First-principles data

LaSi on a ZnTe (110) substrate by DFT-r2SCAN -> interfacial energy σ -1.07 J m⁻²
LuIr2 (111)/Pd (111) stack by r²SCAN+rVV10 -> separation work 4.50 J m⁻², minimum distance across the interface d_min 2.43 angstrom, contact potential difference Φ(LuIr2) − Φ(Pd) -1.35 eV
TaNi2 (001) on a Ba3P4 (100) substrate by r²SCAN+rVV10 with HSE06 band edges (remark: this method failed a lab check: a barrier's change between two metals on one substrate) -> n-type Schottky barrier height 0.31 eV, p-type Schottky barrier height 0.76 eV
YMg (110) on a Te (10-10) substrate by r²SCAN+rVV10 with HSE06 band edges (remark: this method failed a lab check: a barrier's change between two metals on one substrate) -> n-type Schottky barrier height 0.45 eV, p-type Schottky barrier height -0.04 eV
Pt2Si (112)/CoAl2O4 (110) stack by r²SCAN+rVV10 -> minimum distance across the interface d_min 1.73 angstrom, interface dipole potential 0.85 eV
HoTl (110)/TmOI (001) stack by r²SCAN+rVV10 -> minimum distance across the interface d_min 3.59 angstrom, interface dipole potential 0.79 eV
ScNiBi (110) grown on As2Se3 (010) by r²SCAN+rVV10 with HSE06 band edges -> barrier height for holes going from ScNiBi to As2Se3 1.26 eV, barrier height for electrons going from As2Se3 to ScNiBi -0.50 eV
GaSb covered by amorphous Mg0.6Ga0.4O1.2 by dielectric-dependent PBE0 (remark: a learned potential made the glass; this method failed its lab check) -> calculated band gap of the dielectric 5.314 eV
triclinic HfZrO4 (001)/Nb (100) stack by r²SCAN+rVV10 (remark: this method missed its lab check) -> out-of-plane static dielectric constant of the film material (bulk value) 15.5, electronic contribution to the film material's bulk dielectric constant along the normal 4.53
CuAl2 (110)/FeRh (111) stack by r²SCAN+rVV10 -> separation work 4.54 J m⁻², minimum distance across the interface d_min 2.36 angstrom, contact potential difference Φ(CuAl2) − Φ(FeRh) -0.12 eV
YSi (010)/B4C (010) stack by r²SCAN+rVV10 -> minimum distance across the interface d_min 2.09 angstrom
Fm-3m ThP(100) on Cmc21 Rb2S3(100) by r²SCAN+rVV10 with HSE06 band edges (remark: this method failed a lab check: a barrier's change between two metals on one substrate) -> n-type Schottky barrier height 0.89 eV, p-type Schottky barrier height 1.51 eV